Calculated properties

Si₂N₂O (space group No. 36), F–F complex (F(O)–F(O)), charge state 0 by r2SCAN meta-GGA (remark: such values missed their lab check) => initial-state N 1s core-level shift (CLS, binding-energy scale) from pristine bulk for one atom in the shell 3.1 Å from the defect center, higher in value of the shell's 2 site classes 0.44 eV, ΔE_B(N 1s) w.r.t. perfect bulk (initial-state approx., 1 atom, 4.4 Å from defect center) 0.40 eV, ΔE_B(N 1s) w.r.t. perfect bulk (initial-state approx., 1 atom, 4.6 Å from defect center) 0.48 eV, ΔE_B(O 1s) w.r.t. perfect bulk (initial-state approx., 1 atom, 4.7 Å from defect center) -0.29 eV
initially bare Ru(0001), after adsorbing 5.3 O per nm², reaction 1/2 O2(g) → O(surface), 0.76 nm² cell by rev-vdW-DF2//r2SCAN+rVV10 (remark: r2SCAN+rVV10 missed its lab check) => integral reaction energy at this coverage, averaged from zero coverage -2.97 eV, mean reaction energy between 4.0 nm⁻² and this coverage -2.48 eV
single Si vacancy at the Si-terminated TiSi(110) surface (FeB type), lowest-energy displacement pattern found for the top atoms in the termination's own unit cell by DFT (PBEsol) (remark: not checked against measurements; uses lower magnetic states in which it wasn't relaxed; this form of the face wouldn't be stable in equilibrium) => effective formation energy E_f,eff at T = 300 °C, referenced to the stoichiometric bulk 0.18 eV
O-decorated (14.9 atoms/nm²) fcc Cu(111)/hcp Ru(0001) interface, stack given from the bottom upwards, 13:12 matched surface cells, coherency strain up to 1.4%, azimuthal misorientation 16° between successive crystals' close-packed rows by r2SCAN + Landauer transport (remark: this method missed its lab check on sharp joins of pure metals; an idealized interface) => specific resistance 3.38 fΩ m², ⟨R⟩ for electrons impinging from the bottom Cu lead 78.1 %, average electron reflection coefficient, incident from the top Ru 86.0 %, Landauer conductance per unit area 0.2427 ×10¹⁵ S/m²